Calculated properties

crystal; functional; remark; thermochemical threshold E_th(0 K) [eV]
appearance of Br⁺ from gaseous ScBr2(NH2) under electron impact (co-products: ScBr(NH2) + 2 e⁻); CCSD(T)//ωB97X-D3(BJ); not checked against measurements; 16.43